Computed values

BMe3 adsorbed on α-cristobalite SiO2(101) with 4.9 single silanols per nm² (non-dissociative adsorption, θ = 0.61 nm⁻²) was studied in r2SCAN+rVV10 (remark: this method missed its lab check), where its adsorption energy (negative if bound) equals -0.42 eV.

TiBr4 precursor or reactant on an unpassivated α-Al2O3(0001) surface (non-dissociative adsorption, θ = 0.73 nm⁻²) was studied in HSE06-D3//r2SCAN+rVV10 (remark: not checked against measurements; partly dissociated, with a bond stretched by over 18%), where its adsorption energy (negative if bound) equals -3.74 eV.

Within ωB97M-V//r2SCAN+rVV10, SiMe3(OMe) adsorbed on amorphous HfO2 with 6.7 OH per nm² (coverage 0.84 per nm², intact) (remark: not checked against measurements; one small patch, and a learned potential made the glass) is found to have an adsorption energy (negative if bound) of -1.41 eV.

Within rev-vdW-DF2, the adsorption system BH2OC(CH3)(CHC(CH3)(O)) on molybdenum (321) (remark: this method missed its lab check) is found to have an adsorption energy E_ads (negative = bound) of -3.56 eV and an energy of formation from BH3(g), H2O(g), CH4(g) and H2(g) of 0.00 eV.